Calculated properties

1. C15 YbIr2, substitutional Lu impurity at the Yb site, 1 in 8: r2SCAN+rVV10 (remark: doubtful: it includes the strain energy of another functional's geometry) energy of substitution -0.60 eV
2. In4Ga2Te3Se3 [Cm], sheet, 2 layers: r2SCAN+rVV10 (remark: doubtful) electron affinity 4.07 eV
3. Au1 Ga4 La2 Rh3 [P-4m2, #115], neutral missing La atom, 30-atom cell, from the pure elements: GGA-PBEsol defect formation enthalpy ΔHf 3.88 eV
4. W2TiMoTe8 [Pmm2]: HSE06 mean density of states in a window of roughly ±0.4 eV centred on EF 0.295 states/eV per atom